crystal	symmetry	case	functional	result
TaAgPt3	Cm	-	GGA-PBEsol	density of states within about 0.4 eV of the Fermi energy 0.555 states/eV per atom; VRH shear modulus G 93.58 GPa; Young's modulus (Voigt–Reuss–Hill average) 249.1 GPa; max. Γ phonon freq. (computed cell) 195.9 cm-1; energy relative to the composition-weighted average of TaAg4 and TaPt4 in their I4/m forms -87.52 meV/atom; Voigt-Reuss-Hill Poisson ratio ν_VRH 0.331
BiIn	P4/nmm	P_In, sublattice concentration 1/16	LDA	density of states within about 0.4 eV of the Fermi energy 0.383 states/eV per atom